[r2SCAN] triclinic Ca2V2O6F [P1]: magnetic moment per atom = 0.00 μ_B/atom
[WC] LiY2RuO6 [C2/m]: magnetic moment per atom = 0.30 μ_B/atom
[PBEsol] tetragonal USn3 [P4/mmm], +4.5% biaxial strain parallel to (110), zero out-of-plane strain: magnetic moment per atom = 0.00 μ_B/atom
[PBEsol] orthorhombic Ti3Co5 [Cmmm], +0.5% uniaxial strain parallel to [001]: magnetic moment per atom = 0.08 μ_B/atom
[r2SCAN] Sr2La2CoW2O12 [R-3m]: magnetic moment per atom = 0.16 μ_B/atom
[WC] L12 VPd3, under biaxial strain of -1% in the (001) plane: magnetic moment per atom = 0.31 μ_B/atom
[AM05+SOC] trigonal V2IrNi2Si4 [P3m1], +2% uniaxial strain parallel to [0001]: magnetic moment per atom = 0.16 μ_B/atom
[WC] L12-ordered Fe3Pt, FM configuration: magnetic moment per atom = 2.06 μ_B/atom [observed: Fe3Pt (Cu3Au (L1_2) type, ordered, Pm-3m): saturation moment per atom = 2.2 μB (extrapolated to 0 K, magnetization)]
[WC] HoSH [P-6m2]: magnetic moment per atom = 1.33 μ_B/atom
[r2SCAN] W3VO8 [Pm], on the lattice of Ti3VO8: magnetic moment per atom = 0.07 μ_B/atom
[N12] Ti5Cr3C2N2 [C2]: magnetic moment per atom = 0.13 μ_B/atom
[N12] HgMnSSe [Cm]: magnetic moment per atom = 1.25 μ_B/atom
[SOGGA] tetragonal Ti2Cu3 [P4/nmm], applied [100]–[001] shear of +3.38%: magnetic moment per atom = 0.06 μ_B/atom
[TPSSh] cubic Rb2MgMnF6 [Fm-3m], FM state: magnetic moment per atom = 0.50 μ_B/atom
[LDA] monoclinic TaNbVWTe8 [Cm], +4.5% biaxial strain parallel to (100), zero out-of-plane strain: magnetic moment per atom = 0.13 μ_B/atom
[PBEsol] hexagonal TaVGe [P-62m]: magnetic moment per atom = 0.33 μ_B/atom